DFT results

Formula  System  Theory  Remark  Electron affinity [eV]
In2Si2P3Br3  ultrathin sheet, same cell size and shape as Al2Si2P3Br3  HSE06  doubtful  3.77
SnMoS4  ultrathin sheet  r2SCAN  -  5.89
SnZnSe2  ultrathin sheet  PBEsol  doubtful  4.03
PbI2  sheet, -0.5% biaxial strain in its plane  HSE06@PBE  -  3.64
ZrSnS2Se2  sheet, -0.5% biaxial strain in its plane  r2SCAN  doubtful  6.24
ordered WSSe0.5Te0.5  ultrathin sheet  WC+SOC  doubtful  4.16
BiSbTe3  ultrathin sheet, uniaxial strain of +4% parallel to the shortest primitive vector  MS2  -  4.64
BiSbS3  sheet  LDA  -  5.47
Ge2Bi2Se5  ultrathin sheet, +1% equibiaxial in-plane strain  mTASK  doubtful: the cell may not be fully relaxed  4.28
MgCl2  ultrathin sheet, +1% equibiaxial in-plane strain  HSE06  -  1.83
ordered SnSe0.75Te0.25  ultrathin sheet, +0.75% equibiaxial in-plane strain  LDA  -  3.69
InSe  sheet, +0.8% uniaxial strain along a shortest lattice vector  PBEsol  -  4.39
HfS2  sheet  rSCAN  -  5.08
GdI3  ultrathin sheet  r2SCAN  -  4.18
BiSb3SeTe5  ultrathin sheet  rSCAN  doubtful  4.33
NpSO5  sheet  HSE06  -  5.31
GeBiSbSe4  sheet  optB88-vdW  -  4.82
ScGeBiTe4  ultrathin sheet  PBEsol  doubtful  4.79
SnCdSe2  sheet  r2SCAN  doubtful  4.37
Hg6TeS3Se2  sheet, +0.8% biaxial strain in its plane  HSE06@PBE  doubtful  4.73
AmOBr  ultrathin sheet, +2.25% equibiaxial in-plane strain  LDA+U+SOC  -  4.43
PbFCl  sheet  PBEsol  -  3.85
ZrSnSSe3  ultrathin sheet  r2SCAN  -  6.07
GaB3N2P2  ultrathin sheet  HSE06  doubtful  3.21